## a-SiO$_{2}$ (4.1 OH/nm²), (2,4-dimethylpentadienyl)(ethylcyclopentadienyl)ruthenium adsorbed on a full inhibitor layer of trimethoxy(propyl)silane (bound by Si(nPr)(OMe)3 + H* → SiC5H13O2* + CH4O; 2.8 per nm²), 1.45 nm² supercell, gas pressure 10 Pa
transition-state theory on rev-vdW-DF2//r2SCAN+rVV10 results
remark: not checked against measurements; one patch of a glass that a learned potential made; the slab has a lower form; with estimated vibrations
base-10 logarithm of the equilibrium fractional coverage of the intact adsorbate at 250 °C, without reactions: -10.1

## amorphous Si$_{3}$N$_{4}$ with 4.3 NH$_{2}$ and 4.3 NH per 100 Å² of surface, Mo(CO)6 adsorbed on a full inhibitor layer of 1,2,4-triazole (bound by triazole + NH2* → C2H2N3* + NH3; 3.4 per nm²), 1.16 nm² supercell, gas pressure 10 Pa
transition-state theory on ωB97M-V//r2SCAN+rVV10 results
remark: not checked against measurements; one patch of a glass that a learned potential made; the slab has a lower form; with estimated vibrations
base-10 logarithm of the equilibrium fractional coverage of the intact adsorbate at 250 °C, without reactions: -6.1